Calculated properties

Within DFT-PBEsol, randomly placed F atoms on Si sites in TiSi [Pnma, orthorhombic] (6.2 per 100 lattice sites, or 12% of the Si sites) (remark: many defects may have changed form on relaxing) is found to have a typical nearest-neighbour F–F separation of 3.22 Å, a typical separation of F from its nearest Si neighbour of 2.89 Å, a typical separation of F from its nearest Ti neighbour of 1.98 Å, a typical nearest-neighbour Si–Si separation of 2.38 Å, a typical separation of Si from its nearest Ti neighbour of 2.53 Å and a typical nearest-neighbour Ti–Ti separation of 3.12 Å.